First-principles data

## MgSc3Ni2 (space group P4/mmm)
r2SCAN results
a: 3.167 Å
unit-cell parameter c: 10.92 Å

## MoO2, (110)-oriented film, around 10 angstroms thick, outermost oxygen swapped out for sulfur
HISS results
calculated Eg: 0.0 eV

## Ag4Sb3AsSe4 (space group Pm)
PBEsol results
volume per atom: 28 Å³ per atom

## ordered AlAs0.875Sb0.125 (space group Cm), neutral Al self-interstitial, 48-atom supercell, elemental reference states
r2SCAN results
remark: doubtful
formation energy: 3.5 eV